At the HSE06 on r2SCAN geometries level, a Ga atom (bonded to 4 O; 1.97 Å from the defect) at an O vacancy (charge 0; the missing O was bonded to 2 In, 1 Ga and 1 Zn; nearest metals Ga at 2.0 Å, Zn at 2.5 Å, In at 2.6 Å, In at 2.9 Å and Zn at 3.3 Å) in a-InGaZnO<sub>4</sub> at a low density of 4.75 g/cm³ (remark: such values missed their lab check; a learned potential made the glass) shows a ⁷¹Ga QCC (C_Q) of 21.4 MHz.